DFT results

MgZr$_{2}$Al (space group No. 139), neutral missing magnesium atom (V$_{Mg}$), 32-atom cell, from the pure elements; DFT (r2SCAN); E$_{f}$: 1.7 eV
Mg$_{4}$IrZn (space group No. 140), platinum-on-iridium substitution (Pt$_{Ir}$), 1 in 8; DFT (r2SCAN); energy of substitution: -0.9 eV
Ca2Ta2O7 (space group Fd-3m), Na substituting for Ca, 1 in 8; r2SCAN+D3(BJ)-ATM; net spin magnetization integrated over the cell: 1 μB; highest spin magnetic moment among all atomic sites: 0.417 μB
NbWPd$_{2}$Si$_{2}$(010) surface (space group No. 11), 5.5 Å film; DFT-PBEsol; DOS within ~0.2 eV of E$_{F}$: 0.802 states/eV per atom
RbK₂SnSb₃ (rubidium potassium tin antimonide) (space group Cm, #8); HISS+SOC (remark: doubtful: the gap is so narrow that the bands may be inverted); conduction-band effective mass: 0.16 m₀
LaCoBN (space group No. 129), aluminum-on-boron substitution (Al$_{B}$), 1 in 8; SevenNet-l3i5 (machine-learned potential); energy of substitution: 1.0 eV
MgB2, (10-11) film, about 11 Å thick, with Sc for the outermost Mg; hybrid DFT (HSE06); calculated band gap: 0.0 eV
HfVO$_{4}$ (space group No. 12); DFT (r2SCAN); highest spin magnetic moment among all atomic sites: 0.796 μB
LiPF6 (space group Fm-3m), (001) surface, 14.6 Å film; hybrid DFT (HSE06); E$_{surf}$: 0.1 J m-2
InGaSn2 (space group P4/mmm); DFT (r2SCAN) (remark: doubtful: the k-mesh, or the interpolation on it, may be too coarse); DOS within ~0.4 eV of E$_{F}$: 0.373 states/eV per atom
CrMo$_{3}$C$_{2}$ (space group No. 42); SevenNet-l3i5 (machine-learned potential); mean atomic volume: 11 Å^3/atom
Cu$_{2}$GeSe$_{3}$(100) surface (space group No. 36), 11.7 Å film; HISS; ionisation energy: 5.7 eV